Calculations on Ba1 N1 Nb1 O2(201) (P4/mmm, no. 123) with HSE06, as a correction to r²SCAN+rVV10 yield a HSE06 ionization potential of 4.67 eV and a HSE06 electron affinity of the most stable surface of 3.63 eV. With HSE06, as a correction to r²SCAN+rVV10, we obtain for orthorhombic Bi<sub>2</sub>SiO<sub>5</sub>(310) (Cmc2<sub>1</sub>, no. 36) a HSE06 ionization potential of 7.31 eV and a HSE06 electron affinity of the most stable surface of 3.27 eV. With HSE06, as a correction to r²SCAN+rVV10, we obtain for Al1 Li1 Mo2 O8(001) (P-1, no. 2) (against: CdTe) (remark: about 1.6 eV more on a face of like energy) a HSE06 ionization potential of 8.53 eV and an electron affinity (EA) from the HSE06 hybrid functional of 3.51 eV. With HSE06, as a correction to r²SCAN+rVV10, we obtain for Br3 Hg2 Te1(10-2) (P2<sub>1</sub>/c, no. 14) a HSE06 ionization potential of 7.28 eV and an electron affinity (EA) from the HSE06 hybrid functional of 4.56 eV. Calculations on the (010) surface of LiCoAsO4 (Pnma) with HSE06, as a correction to r²SCAN+rVV10 yield a HSE06 ionization potential of 6.78 eV and an electron affinity (EA) from the HSE06 hybrid functional of 2.79 eV. Calculations on ilmenite NaBiO<sub>3</sub>(0001) (R-3, no. 148) with HSE06, as a correction to r²SCAN+rVV10 yield a HSE06 ionization potential of 6.86 eV and a HSE06 electron affinity of the most stable surface of 4.18 eV. With HSE06, as a correction to r²SCAN+rVV10, we obtain for the (510) surface of CdGa4P4S (Cm) a HSE06 ionization potential of 5.88 eV and a HSE06 electron affinity of the most stable surface of 3.37 eV. Calculations on Cl6 Cs2 Rb1 Sb1(110) (Fm-3m, no. 225) with HSE06, as a correction to r²SCAN+rVV10 (remark: the crystal distorts in a learned potential) yield a HSE06 ionization potential of 5.95 eV and an electron affinity (EA) from the HSE06 hybrid functional of 1.79 eV. With HSE06, as a correction to r²SCAN+rVV10, we obtain for the (010) surface of CuNb3O8 (C2/m) a HSE06 ionization potential of 7.21 eV and an electron affinity (EA) from the HSE06 hybrid functional of 5.44 eV. With HSE06, as a correction to r²SCAN+rVV10, we obtain for the (0001) surface of ilmenite CdSnO3 (R-3) a HSE06 ionization potential of 7.14 eV and a HSE06 electron affinity of the most stable surface of 4.31 eV. With HSE06, as a correction to r²SCAN+rVV10, we obtain for the (010) surface of wurtzite-stannite Cu2CdGeS4 (Pmn21) a HSE06 ionization potential of 5.80 eV and a HSE06 electron affinity of the most stable surface of 4.08 eV. With HSE06, as a correction to r²SCAN+rVV10, we obtain for Ba4 Bi2 O1(100) (I4mm, no. 107) (atoms: as cut) a HSE06 ionization potential of 3.33 eV and an electron affinity (EA) from the HSE06 hybrid functional of 2.26 eV.